Calculated properties

Calculations on O vacancy with added N near the amorphous HfO2/amorphous InGaZn4O7 interface (a-HfO2 side of interface 1, d = 1.0 Å) with r²SCAN (remark: one site in one model; the defect moves or rebonds away from this site; a lower structure may be missing; includes a wider rearrangement of the stack; not checked against measurements) yield an energy change on passivation, atoms exchanged with N2 molecules, Fermi level at midgap of amorphous InGaZn4O7 (negative if exothermic) of 3.16 eV and an energy change on passivation from NH3, evolving 3/2 H2, with the Fermi level at midgap of amorphous InGaZn4O7 (exothermic < 0) of 4.15 eV.
Calculations on O vacancy with added N near the amorphous Al2O3/amorphous SiO2 interface (a-Al2O3 side of interface 1, d = 0.6 Å) with r²SCAN (remark: one site in one model; not checked against measurements) yield an energy change on passivation, atoms exchanged with N2 molecules, Fermi level at midgap of amorphous Al2O3 (negative if exothermic) of -0.11 eV and an energy change on passivation from NH3, evolving 3/2 H2, with the Fermi level at midgap of amorphous Al2O3 (exothermic < 0) of 0.88 eV.
With HISS, we obtain for a near-interface O vacancy with N incorporated in an amorphous Al2O3/bixbyite In2O3(001) stack (a-Al2O3 side of interface 1, d = 5.2 Å) (remark: one site in one model; a nearby site is lower; a lower state of another sort isn't counted; a lower structure may be missing; the passivant doesn't stay bonded at the defect; includes a wider rearrangement of the stack; not checked against measurements) an energy of the passivation reaction (products minus reactants), with the atomic chemical potential set by N2 molecules and E_F at the centre of the gap of bixbyite In2O3 of -1.71 eV and a passivation reaction energy (negative if exothermic) from NH3, releasing 3/2 H2 (Fermi level at mid-gap of bixbyite In2O3) of -0.48 eV.
Calculations on oxygen-vacancy–nitrogen complex near the amorphous SiO2/amorphous InGaZnO4 interface (model no. 2) (a-InGaZnO4 side of interface 1, d = 6.6 Å) with r²SCAN (remark: one site in one model; a nearby site is lower; a lower state of another sort isn't counted; a lower structure may be missing; not checked against measurements) yield an energy change on passivation, atoms exchanged with N2 molecules, Fermi level at midgap of amorphous InGaZnO4 (negative if exothermic) of 0.46 eV and an energy change on passivation from NH3, evolving 3/2 H2, with the Fermi level at midgap of amorphous InGaZnO4 (exothermic < 0) of 1.45 eV.
With HISS, we obtain for O vacancy with added N near the amorphous Al2O3/amorphous InGaZnO4 interface (a-Al2O3 side of interface 1, d = 5.1 Å) (remark: one site in one model; a nearby site is lower; a lower state of another sort isn't counted; a lower structure may be missing; not checked against measurements) an energy change on passivation, atoms exchanged with N2 molecules, Fermi level at midgap of amorphous InGaZnO4 (negative if exothermic) of 2.83 eV and an energy change on passivation from NH3, evolving 3/2 H2, with the Fermi level at midgap of amorphous InGaZnO4 (exothermic < 0) of 4.06 eV.
Calculations on an O vacancy with added N near the interface of amorphous Al2O3 on amorphous In3GaZn2O8 (0.4 Å into the amorphous Al2O3 from interface 2) with HSE06 (remark: one site in one model; a nearby site is lower; a lower state of another sort isn't counted; includes a wider rearrangement of the stack; a lower structure may be missing; not checked against measurements) yield an energy change on passivation, atoms exchanged with N2 molecules, Fermi level at midgap of amorphous In3GaZn2O8 (negative if exothermic) of 1.20 eV and an energy change on passivation from NH3, evolving 3/2 H2, with the Fermi level at midgap of amorphous In3GaZn2O8 (exothermic < 0) of 2.31 eV.
With HSE06, we obtain for an O vacancy with added N near the interface of amorphous HfO2 on amorphous InGa3Zn2O8 (5.8 Å into the amorphous HfO2 from interface 1) (remark: one site in one model; a lower structure may be missing; includes a wider rearrangement of the stack; not checked against measurements) an energy change on passivation, atoms exchanged with N2 molecules, Fermi level at midgap of amorphous InGa3Zn2O8 (negative if exothermic) of 1.01 eV and an energy change on passivation from NH3, evolving 3/2 H2, with the Fermi level at midgap of amorphous InGa3Zn2O8 (exothermic < 0) of 2.13 eV.